compound  symmetry  case  theory  remark  result
TiRuAl2  F-43m  -  PBEsol  -  elastic stiffness c44 119.5 GPa; Voigt-Reuss-Hill Poisson ratio ν_VRH 0.355
CdLa2O2  I4/mmm, #139  -  vdW-DF-cx  without LO-TO splitting  top zone-centre optical mode 403 cm-1
FHg  I4/mmm, #139  external pressure of 2 GPa  LDA+SOC  -  lowest optical-branch frequency at the BZ center (negative for an imaginary mode) 46.12 cm-1
Cd2MgSTe2  I-4m2  -  r2SCAN  -  formation enthalpy -0.79 eV/atom
AuPSe4  P-1, #2  -  LDA  -  atomic volume 26.3 A^3/atom
LiFeZr2O6  R3  -  HSE06  -  magnetic moment 0.50 μ_B/atom
Br2CaCl2Sr  P-1, #2  -  SevenNet-l3i5 (machine-learned potential)  -  G_Hill 9.05 GPa; Hill Young's modulus EH 23.46 GPa; Γ-point frequency of the computational cell's topmost phonon branch 210.2 cm-1; formation energy referenced to the P21/m phases of SrClBr and CaClBr 3.323 meV/atom; Voigt-Reuss-Hill Poisson ratio ν_VRH 0.296; polycrystalline longitudinal elastic wave velocity vl 3.167 km s⁻¹
La2PtGa  P4/mmm  -  WC  -  formation enthalpy -0.76 eV/atom